Computed values

* stibnite (Sb2S3), P-for-S substitution (P_{S}), site 4c at 0.38 0.25 0.56: r²SCAN+rVV10 with HSE06 band edges (3+/+) defect level above the top of the valence band 0.68 eV, (3+/+) defect level below the bottom of the conduction band 1.15 eV, (+/-) defect level above the top of the valence band 0.83 eV, (+/-) defect level below the bottom of the conduction band 1.00 eV
* tetragonal Li8N2Te (#109), vanadium-for-Li substitution, site 8b at 0 0.15 0.18: DD-RSH-CAM (4+/3+) defect level above the top of the valence band 0.33 eV, (4+/3+) defect level below the bottom of the conduction band 3.66 eV, (3+/2+) defect level above the top of the valence band 0.94 eV, (3+/2+) defect level below the bottom of the conduction band 3.04 eV, (2+/+) defect level above the top of the valence band 2.26 eV, (2+/+) defect level below the bottom of the conduction band 1.72 eV
* 4H-SnS2, S-on-Sn antisite (S_{Sn}): r²SCAN+rVV10 with HSE06 band edges (remark: further charges may be stable) ZPL of the conduction-band-to-defect transition (initial charge state +1) 1.85 eV, relaxation energy for electron capture in charge state +1 0.26 eV, mean phonon energy ħω for electron capture at q = +1 33 meV, lower limit of the Huang-Rhys parameter for electron capture at q = +1 8.0, classical activation energy for non-radiative electron capture by a centre of charge +1 2.40 eV, emission maximum assuming radiative electron capture by a center of charge +1 1.59 eV
* anti-Ruddlesden-Popper Ca4Sb2O, Fe-for-Ca substitution (Fe_{Ca}), site 4c at 0 0.5 0: HSE06 (0/-) defect level above the top of the valence band 1.53 eV, (0/-) defect level below the bottom of the conduction band 0.02 eV
* hexagonal yttrium nickel phosphide YNiP (#194), (10-14) facet, NiP-terminated, with 2 Y beneath: r²SCAN vertical relaxation of surface nickel (negative towards the centre of the slab) -0.18 Å, vertical relaxation of surface phosphorus (negative towards the centre of the slab) -0.15 Å
* Rh2O3(II)-type Ga2O3, native Ga interstitial (Ga_{i}), in the growth that favours it most: r²SCAN with HSE06 band edges (remark: further charges may be stable) formation energy in the +3 charge state with the Fermi level at the valence band maximum -4.28 eV, formation energy in the +1 charge state with the Fermi level at the valence band maximum 3.08 eV
* tetragonal scandium niobium carbide ScNb4C4 (#87), (310) facet, Nb-terminated, with ScNb2C4 beneath: r²SCAN vertical relaxation of surface niobium (negative towards the centre of the slab) -0.26 Å
* (In0.375Al0.625)2O3 (#167), randomly substituted solid solution: r²SCAN E_form -2.65 eV atom⁻¹
* wurtzite CdSe, Cd vacancy hopping, ion charge: 2, path: the easiest: r²SCAN+rVV10 on a learned potential's paths activation barrier for hopping 0.90 eV
* cubic sodium platinum hydride Na2PtH6 (#225), Ca-for-Na substitution (Ca_{Na}): HSE06 (+/0) defect level above the top of the valence band 4.48 eV, (+/0) defect level below the bottom of the conduction band 0.13 eV
* orthorhombic strontium niobium oxide SrNb8O14 (#55): r²SCAN E_form -2.77 eV atom⁻¹
* trigonal Sm2O2(CN2) (#164), Cl-for-O substitution (Cl_{O}), in the growth that favours it most: r²SCAN with HSE06 band edges (remark: further charges may be stable) formation energy in the +1 charge state with the Fermi level at the valence band maximum -0.35 eV, formation energy in the 0 charge state with the Fermi level at the valence band maximum 3.98 eV, formation energy in the -1 charge state with the Fermi level at the valence band maximum 8.63 eV
* orthorhombic BN (#42), (010) facet, BN-terminated, with BN beneath, from the bulk band edges: r²SCAN+rVV10 electron affinity 1.97 eV [experiment: BN (cubic, F-43m): electron affinity = -0.3 eV]
* Sr2CoF6 (P21/c), (100) surface, ending in F over Sr, F and F, from the bulk band edges: r²SCAN+U ionization potential 5.43 eV
* kesterite Ag2ZnSnTe4, Ag vacancy (V_{Ag}), site 2a at 0 0 0, in the growth that favours it most: r²SCAN+rVV10 with HSE06 band edges formation energy in the 0 charge state with the Fermi level at the valence band maximum 0.55 eV, formation energy in the -1 charge state with the Fermi level at the valence band maximum 0.59 eV
* orthorhombic samarium manganese silicide SmMnSi2 (#63), (010) facet, Si-terminated, with Sm beneath: r²SCAN average surface stress (fxx + fyy)/2 (positive in tension) 1.3 N/m